formula	symmetry	system	method	remark	energy change of the overall reaction per etched atom [eV]
LaF3(0001)	-	reaction La* + 3 F* + 2 CH4(g) → La vacancy + LaF(CH3)2(g) + 2 HF(g) at a top La atom (originally bonded to 9 F), 1.33 nm² cell	ωB97M-V//r2SCAN+rVV10	r2SCAN+rVV10 missed its lab check on which materials etch	12.19
SrF2 (111) surface	-	reaction Sr* + 2 F* + Sn(acac)2(g) → Sr vacancy + SrF(acac)(g) + SnF(acac)(g) at a top Sr atom (originally bonded to 7 F), 1.29 nm² cell	RPBE//r2SCAN+rVV10	r2SCAN+rVV10 missed its lab check on which materials etch	4.12
AlF3 in the amorphous phase	-	reaction Al* + 3 F* + 2 H(Me2amd)(g) → Al vacancy + AlF(Me2amd)2(g) + 2 HF(g) (Me2amd = N,N'-dimethylacetamidinate) at a top Al atom (originally bonded to 5 F), 1.39 nm² cell	r2SCAN+rVV10	this method missed its lab check on which materials etch; one site of one small amorphous model	4.59
anatase TiO2(101) fluorinated to 10.3 F per nm²	-	reaction Ti* + 4 F* + 4 HCl(g) → Ti vacancy + TiCl4(g) + 4 HF(g) at a top Ti atom (originally bonded to 4 O and 2 F), 1.16 nm² cell	HSE06-D3(BJ)//r2SCAN+rVV10	r2SCAN+rVV10 missed its lab check on which materials etch	4.29
InF3 (01-12) surface	-	reaction In* + 3 F* + PMe3(g) → In vacancy + InF3(PMe3)(g) at a top In atom (originally bonded to 6 F), 1.17 nm² cell	rev-vdW-DF2//r2SCAN+rVV10	not checked against measurements	2.73
α-Al2O3(0001) slab with a fluorinated surface holding 15.3 F per nm²	-	reaction Al* + 3 F* + 3 CH3OH(g) → Al vacancy + Al(OCH3)3(g) + 3 HF(g) at a top Al atom (originally bonded to 3 O and 3 F), 1.37 nm² cell	r2SCAN+rVV10	this method missed its lab check on which materials etch	6.41
(100) surface of HfF4 with one extra HfF4 unit	-	reaction Hf* + 4 F* + Hacac(g) → HfF3(acac)(g) + HF(g) at the added Hf atom (originally bonded to 6 F), 1.52 nm² cell	ωB97M-V//r2SCAN+rVV10	r2SCAN+rVV10 missed its lab check on which materials etch	1.79
amorphous HfO2 with 6.7 F per nm²	-	reaction Hf* + 4 F* + 3 H(Me2amd)(g) → Hf vacancy + HfF(Me2amd)3(g) + 3 HF(g) (Me2amd = N,N'-dimethylacetamidinate) at a top Hf atom (originally bonded to 5 F and 1 O), 1.19 nm² cell	rev-vdW-DF2//r2SCAN+rVV10	r2SCAN+rVV10 missed its lab check on which materials etch; one patch of a glass that a learned potential made; the surface is metastable, as it has a lower form	4.72
NiCl2 (bulk)	R-3m	etch reaction NiCl2(s) + Hacac(g) → NiCl(acac)(g) + HCl(g)	rev-vdW-DF2//r2SCAN+rVV10	only r2SCAN+rVV10 has a lab check's verdict	1.89
β-ZrF4 (100) surface	-	reaction Zr* + 4 F* + 4 Si(CH3)3(OCH3)(g) → Zr vacancy + Zr(OCH3)4(g) + 4 SiF(CH3)3(g) at a top Zr atom (originally bonded to 6 F), 1.54 nm² cell	HSE06-D3(BJ)//r2SCAN+rVV10	r2SCAN+rVV10 missed its lab check on which materials etch	2.80
β-ZrF4 (100) surface	-	reaction Zr* + 4 F* + H2(g) → Zr vacancy + ZrHF3(g) + HF(g) at a top Zr atom (originally bonded to 6 F), 1.54 nm² cell	RPBE//r2SCAN+rVV10	r2SCAN+rVV10 missed its lab check on which materials etch	2.76
ZnF2 (110) surface	-	reaction Zn* + 2 F* + SiH4(g) → Zn vacancy + ZnHF(g) + SiH3F(g) at a top Zn atom (originally bonded to 5 F), 1.65 nm² cell	r2SCAN+rVV10	this method missed its lab check on which materials etch	3.12
fluorinated wurtzite ZnO(10-10), with 11.9 F per nm²	-	reaction Zn* + 2 F* + NH3(g) → Zn vacancy + ZnF(NH2)(g) + HF(g) at a top Zn atom (originally bonded to 4 F and 1 O), 1.34 nm² cell	HSE06-D3(BJ)//r2SCAN+rVV10	r2SCAN+rVV10 missed its lab check on which materials etch; the surface is metastable, as it has a lower form	3.01
PdCl2 (bulk)	Pnnm	etch reaction PdCl2(s) + NH3(g) → PdCl2(NH3)(g)	r2SCAN+rVV10	-	1.26
bulk Ni	Fm-3m	etch reaction Ni(s) + 2 PF3(g) → Ni(PF3)2(g)	RPBE//r2SCAN+rVV10	only r2SCAN+rVV10 has a lab check's verdict	0.86
CoCl2(10-14)	-	reaction Co* + 2 Cl* + pyridine(g) → Co vacancy + CoCl2(py)(g) (py = pyridine) at a top Co atom (originally bonded to 5 Cl), 1.49 nm² cell	RPBE//r2SCAN+rVV10	not checked against measurements	-0.10
MgO (bulk)	Fm-3m	etch reaction MgO(s) + 2 HCl(g) + PMe3(g) → MgCl2(PMe3)(g) + H2O(g)	rev-vdW-DF2//r2SCAN+rVV10	only r2SCAN+rVV10 has a lab check's verdict	0.24
ScF3(100) at its fivefold site	-	reaction Sc* + 3 F* + HBr(g) → Sc vacancy + ScF2Br(g) + HF(g) at a top Sc atom (originally bonded to 5 F), 1.62 nm² cell	rev-vdW-DF2//r2SCAN+rVV10	r2SCAN+rVV10 missed its lab check on which materials etch; the vacancy's form may be peculiar to r2SCAN+rVV10	5.18
AlOF in the amorphous phase	-	reaction Al* + 3 F* + 2 HNMe2(g) → Al vacancy + AlF(NMe2)2(g) + 2 HF(g) at a top Al atom (originally bonded to 4 F and 2 O), in a rebuilt form of the surface, 1.39 nm² cell	ωB97M-V//r2SCAN+rVV10	r2SCAN+rVV10 missed its lab check on which materials etch; one site of one small amorphous model	7.35
GaF3(01-12) (6-fold coordinated site)	-	reaction Ga* + 3 F* + 3 Al(CH3)3(g) → Ga vacancy + Ga(CH3)3(g) + 3 AlF(CH3)2(g) at a top Ga atom (originally bonded to 6 F), 2.01 nm² cell	r2SCAN+rVV10	this method missed its lab check on which materials etch	1.19
adsorbate-free In2O3(111) (bixbyite)	-	reaction In* + 3 HCl(g) + 2 pyridine(g) → In vacancy holding 3 H + InCl3(py)2(g) (py = pyridine) at a top In atom (originally bonded to 5 O), 1.78 nm² cell	r2SCAN+rVV10	not checked against measurements	-3.70
Co bulk crystal	P63/mmc	etch reaction Co(s) + 2 CH3COOH(g) → Co(CH3COO)2(g) + H2(g)	RPBE//r2SCAN+rVV10	only r2SCAN+rVV10 has a lab check's verdict; another spin state is close in energy	1.52
MnCl2 (bulk)	R-3m	etch reaction MnCl2(s) + 2 pyridine(g) → MnCl2(py)2(g) (py = pyridine)	HSE06-D3(BJ)//r2SCAN+rVV10	only r2SCAN+rVV10 has a lab check's verdict	0.09
LiF(100)	-	reaction Li* + F* + SiI4(g) → Li vacancy + LiI(g) + SiFI3(g) at a top Li atom (originally bonded to 5 F), 1.18 nm² cell	RPBE//r2SCAN+rVV10	r2SCAN+rVV10 missed its lab check on which materials etch	2.35
MgF2 (bulk)	P42/mnm	etch reaction MgF2(s) + CH3OH(g) → MgF(OCH3)(g) + HF(g)	r2SCAN+rVV10	-	5.03
MgCl2 (bulk)	R-3m	etch reaction MgCl2(s) + pyridine(g) → MgCl2(py)(g) (py = pyridine)	rev-vdW-DF2//r2SCAN+rVV10	only r2SCAN+rVV10 has a lab check's verdict	1.01
fluorinated m-ZrO2(-111) with 18.0 F/nm²	-	reaction Zr* + 4 F* + 2 H2(g) → Zr vacancy + ZrH2F2(g) + 2 HF(g) at a top Zr atom (originally bonded to already come out onto the surface, 6.4 Å from its site, and has 6 F), in a rebuilt form of the surface, 1.33 nm² cell	HSE06-D3(BJ)//r2SCAN+rVV10	r2SCAN+rVV10 missed its lab check on which materials etch; the surface has many rebuilt forms, and lower ones may exist; the surface is metastable, as it has a lower form	6.71
bulk ZnCl2	Pna21	etch reaction ZnCl2(s) + en(g) → ZnCl2(en)(g) (en = ethylenediamine)	rev-vdW-DF2//r2SCAN+rVV10	only r2SCAN+rVV10 has a lab check's verdict	-0.23